Within r2SCAN+rVV10, the NbN/Al0.86Sc0.14N/NbN stack in short circuit ((0001)-oriented wurtzite film, Nb-terminated (111) electrodes) (8 cation planes thick, ordered alloy with zigzag chains of the rarer cation, rock-salt NbN strained to fit the film, abrupt single-domain model, at the interface that the polarization points away from) (remark: not checked against measurements) is found to have a density of atomic contacts across the interface between film-side Sc and electrode-side Nb of 6.6 per nm², a minimum Sc(film)–Nb(electrode) interatomic distance d_min of 2.75 Å and an avg. contact length, film Sc to electrode Nb of 3.33 Å.